Computed values

monoclinic zirconia, Cl$_\text{O}$–Hf$_\text{Zr}$ pair, charge 0, spin 1/2, on the O site with 3 Zr at a mean 2.09 Å, about C1 symmetry, nucleus: O with 4 Zr at 2.10 to 2.30 Å, 2.1 Å from the atom with the most spin | DD-PBE0 on HSE06 geometries | isotropic ¹⁷O hyperfine coupling a 1.67 MHz | axial ¹⁷O hyperfine coupling b (A∥ = a + 2b) -6.60 MHz | quadrupole coupling eQVzz/h of ¹⁷O -0.44 MHz | net spin on the atom (in its Voronoi cell) 0.071 electrons
alpha-alumina, Ge$_\text{Al}$–Mg$_\text{Al}$ pair, charge -1, spin 1/2, about C3 symmetry, nucleus: O with 2 Al at 1.83 to 1.84 Å, 1 Ge at 2.02 Å and 1 Mg at 2.11 Å, 2.02 Å from the atom with the most spin, mean of 3 alike | r2SCAN on HSE06 geometries (remark: this charge is never the stable one; in a test radical the isotropic part was over 25% off the all-electron value) | isotropic ¹⁷O hyperfine coupling a -55.9 MHz | axial ¹⁷O hyperfine coupling b (A∥ = a + 2b) -9.57 MHz
HZO (Pc, monoclinic), La$_\text{Hf}$–Vac$_\text{O}$ pair, polar orthorhombic phase, Hf and Zr in alternate (001) planes, charge -2, spin 1/2, on the O site with 2 Hf and 1 Zr at a mean 2.11 Å, about C1 symmetry, nucleus: O with 2 Hf at 2.12 to 2.23 Å and 2 Zr at 2.17 to 2.19 Å, 2.19 Å from the atom with the most spin | r2SCAN on HSE06 geometries (remark: in a test radical the isotropic part was over 25% off the all-electron value) | isotropic ¹⁷O hyperfine coupling a -8.60 MHz | axial ¹⁷O hyperfine coupling b (A∥ = a + 2b) -4.41 MHz
monoclinic hafnium oxide, Mg$_\text{Hf}$–Sn$_\text{Hf}$ pair, charge -1, spin 1/2, about C1 symmetry, nucleus: O with 3 Hf at 2.03 to 2.16 Å, 2.81 Å from the atom with the most spin | DD-PBE0 on HSE06 geometries (remark: this charge is never the stable one) | isotropic ¹⁷O hyperfine coupling a -6.70 MHz | axial ¹⁷O hyperfine coupling b (A∥ = a + 2b) -7.02 MHz | quadrupole coupling eQVzz/h of ¹⁷O -1.10 MHz | net spin on the atom (in its Voronoi cell) 0.039 electrons